r²SCAN predicts that L12 MgAl3 has a root-mean-square Fermi speed ⟨v_F²⟩^(1/2) of 13.68 10⁵ m/s, a plasma frequency ωp along a of 9.84 eV, a Drude plasma frequency for E ∥ b of 9.84 eV and an ωp (E ∥ c) of 9.84 eV. HSE gives CaAl2C2 [P-3m1, #164] a calculated bandgap energy of 1.59 eV. r²SCAN+rVV10 gives MgGa2Te4 [Pc, #7] a modulus of elasticity in shear of 17 GPa and an elastic modulus (E) of 43 GPa. r²SCAN predicts that the (10-11) surface plane of ordered K0.5Li0.5O [P6_3/mmc, #194] (another cut) (remark: may be polar) has a γ_surf of 0.45 J/m². r²SCAN+U gives MgBeO2 [P3m1] a bulk elastic modulus of 166 GPa. Boltzmann equation in PET-MAD, on a structure that the potential relaxed and DFT didn't predicts that AgCu2TaSe4 [P-42m, #111] (temperature: 300) has a mean LTC at 300 K (phonon Boltzmann equation, machine-learned force field) of 1.45 W m⁻¹ K⁻¹, a κL along the highest-κL direction (BTE, MLIP, 300 K) of 1.58 W m⁻¹ K⁻¹, a Boltzmann-transport lattice thermal conductivity κl along the poorest-conducting direction at 300 K from a machine-learned force field of 1.19 W m⁻¹ K⁻¹, a ratio of maximum to minimum directional lattice thermal conductivity at 300 K from the Boltzmann transport equation with a machine learning interatomic potential of 1.33, a κL,avg (300 K, isotopically pure, BTE, MLIP) of 1.46 W m⁻¹ K⁻¹ and a mean relative phonon linewidth at 300 K (BTE, machine-learning potential) of 3.29 %. r²SCAN predicts that the (311) surface plane of LiAuGa2 [Fm-3m, #225] has a γ_surf of 0.45 J/m². Boltzmann equation in r²SCAN predicts that B-tantalum(V) oxide has a r2SCAN BTE coherent share of κ_lat at 300 K of 5.00 %, a lattice thermal conductivity anisotropy ratio κ_max/κ_min at 300 K (BTE, r2SCAN) of 1.76, a smallest eigenvalue of the κL tensor at 300 K (r2SCAN-BTE) of 6.28 W m⁻¹ K⁻¹, an average relative linewidth ⟨Γ/ω⟩ at 300 K from the r2SCAN phonon Boltzmann equation of 1.70 % and a mean κ_lat at T = 300 K obtained by solving the phonon Boltzmann equation with r2SCAN force constants of 9.05 W m⁻¹ K⁻¹. In the lab, Ta2O5 (phase not stated) shows a thermal conductivity of 0.12 W/(m K) (cross-plane, 0.5-2.0 um sputtered film on silicon). r²SCAN+rVV10 gives CdBe4Te5 [P-4m2, #115] a modulus of elasticity in shear of 31 GPa and an elastic modulus (E) of 78 GPa. r²SCAN predicts that W2B [I4/mcm] has a bulk elastic modulus of 348 GPa. r²SCAN gives TmFe6Al6 [Immm, #71] (remark: 4f moments left out; the magnetic order is undecided) a net magnetic moment μ of 0.93 μB/atom. Boltzmann transport with scattering in proportion to the density of states (r²SCAN's bands fitted to HSE06's, with spin-orbit coupling) gives Ag2ZnSiTe4 [Pmn2_1, #31] (temperature: 600, bands: hse06, doping: 19) a S (ne = 10¹⁹ cm⁻³, T = 600 K, τ⁻¹ ∝ DOS) of -97 μV K⁻¹ and a thermoelectric power for 10¹⁹ holes/cm³ at 600 K in the DOS scattering model of 215 μV K⁻¹. r²SCAN, Reuss's bound at 300 K predicts that L12 Cu3Zn has a bulk modulus (Reuss bound) at 300 K calculated with r²SCAN of 138.3 GPa. r²SCAN gives the (110) surface plane of ordered W0.75Mo0.25 [Pm-3n, #223] a γ_surf of 3.70 J/m². r²SCAN+U gives Bi3Fe5O12 [R3c] a maximum local magnetic moment of 4.04 Bohr magnetons, a magnetization of 0.00 T and an energy of the lowest non-ferromagnetic order relative to the ferromagnetic state of -175 meV per magnetic atom. As measured, Bi3Fe5O12 (garnet, Ia-3d) has a saturation magnetisation of 0.12 T (reactive ion beam sputtered film on Gd3ScGa5O12). r²SCAN gives Ti2MoC2N [P63/mmc] a modulus of elasticity in shear of 187 GPa and an elastic modulus (E) of 466 GPa. r²SCAN gives ZnGa2ZrN4 [I-42m, #121] a modulus of elasticity in shear of 67 GPa and an elastic modulus (E) of 179 GPa. HSE gives Ge5S18 [P2, #3] (carriers: holes) a smallest principal hole effective mass (HSE06) of 0.70 m_e, an assured hole density-of-states effective mass (HSE06) of 2.69 m_e, a p-type Fermi surface complexity factor calculated with the HSE06 hybrid functional of 9.0, an assured Nv*K* for holes (HSE06) of 4.1 and a minimum vertical separation between the two highest valence bands near the VBM (HSE06) of 0.11 eV. r²SCAN predicts that the (120) surface plane of BeGeN2 [Pna2_1, #33] has a γ_surf of 2.09 J/m². r²SCAN predicts that BaSr3In6Ga2Ge15 [R3, #146] has a bulk elastic modulus of 48 GPa. r²SCAN+rVV10 predicts that ordered Ga0.25Al1.75Te3 [Pm, #6] has a volumetric mass density of 4.67 g/cm3, a decomposition energy (negative if stable) of 9 meV atom⁻¹ and an E_coh of 3.46 eV/atom. r²SCAN+rVV10 predicts that hafnium oxysulfide [R3m, #160] has an enthalpy of formation of -2.71 eV/atom. r²SCAN predicts that BaPd2P2 [I4/mmm, #139] has a volume of 19.0 A^3/atom. r²SCAN+rVV10 predicts that ordered Hg0.25Cd0.75Se [P-4m2, #115] has a volume of 28.5 A^3/atom. r²SCAN gives the (11-20) surface plane of Al2WN4 [R-3, #148] a γ_surf of 1.91 J/m². r²SCAN gives Gd3W2P3N12 [Ia-3d, #230] a volumetric mass density of 8.14 g/cm3, a decomposition energy (negative if stable) of 90 meV atom⁻¹ and an E_coh of 5.82 eV/atom. AMSET without the carriers' screening of phonons (r²SCAN's bands fitted to HSE06's, with spin-orbit coupling) gives MgZnTe3 [Pnma, #62] (temperature: 600, bands: hse06, carriers: electrons, doping: 19) an AMSET-predicted Seebeck coefficient α at 600 K for 10¹⁹ cm⁻³ electron doping of -384 μV K⁻¹, a (S²σ)_max (n-type, T = 600 K, AMSET) of 13.6 μW/(cm K²), a (S²σ)_max along the best-performing axis (n-type, T = 600 K, AMSET) of 17.1 μW/(cm K²), an AMSET n-type PF_best/PF_worst at 600 K and the optimal doping for the best axis of 2.0 and a ZT at optimal n-type doping (T = 600 K, assumed κL) of 0.59. r²SCAN+U predicts that BaYCu11O8 [P2221] has a volumetric mass density of 5.96 g/cm3 and a decomposition energy (negative if stable) of 44 meV atom⁻¹. r²SCAN predicts that Li2AlB2 [R-3m] (spin-orbit: if heavy) has an ω_log (r2SCAN, with any SOC correction) of 28.0 meV, a clean-limit λL (r2SCAN, SOC-corrected where applicable) of 35 nm, a ξ_clean (r²SCAN, incl. spin-orbit coupling correction, if any) of 81 nm, a relative spread of the superconducting gap over the Fermi surface (r2SCAN, with any SOC correction) of 211 % and a product λ⟨ω²⟩ of EPC constant and mean square phonon frequency in r2SCAN, with any SOC correction of 1756 meV². r²SCAN gives the (001) surface plane of Zr6Os2Ir [I4/mmm, #139] an electron work function of 4.14 eV. Boltzmann equation in PET-MAD, on a structure that the potential relaxed and DFT didn't predicts that Ba2LaLuAl2O8 [P21] (temperature: 600) has an off-diagonal share of the lattice thermal conductivity at 600 K in an MLIP-based BTE calculation of 60.03 %, a relative contribution of four-phonon processes to the scattering of heat-carrying modes at 600 K, from the Boltzmann transport equation with a machine-learned potential of 13.1 %, a thermal-conductivity-weighted median phonon mean free path at 600 K from the BTE with a machine-learning interatomic potential of 3.4 nm, a κph(600 K) along a from Boltzmann transport with a machine-learned force field of 0.98 W m⁻¹ K⁻¹, a lattice thermal conductivity along the b axis at 600 K from the Boltzmann transport equation with a machine-learning potential of 0.99 W m⁻¹ K⁻¹ and a c-axis lattice thermal conductivity at 600 K from the Boltzmann transport equation with a machine-learned potential of 1.14 W m⁻¹ K⁻¹. r²SCAN predicts that ThRu4As10P2 [Imm2, #44] has a volumetric mass density of 7.94 g/cm3, a decomposition energy (negative if stable) of 15 meV atom⁻¹ and an E_coh of 4.49 eV/atom.